Computed values

| formula | symmetry | method | magnetic moment [Bohr magnetons per atom] |
|---|---|---|---|
| ClZr | R-3m | optB86b-vdW | 0.00 |